{"formula": "Sn2Si2CGe3", "sg": "Pm", "xc": "PBEsol", "lattice constant a [Å]": 5.558, "lattice constant b [Å]": 3.910, "lattice constant c [Å]": 7.821, "β of the conventional cell [°]": 90.25}
{"formula": "CrNbO4 (chromium niobate)", "sg": "I-4m2", "xc": "r2SCAN", "lattice constant a [Å]": 3.899, "lattice constant c [Å]": 9.467, "density [g/cm³]": 4.820, "mean distance to the nearest neighbour [Å]": 1.979, "shortest distance between two atoms [Å]": 1.973}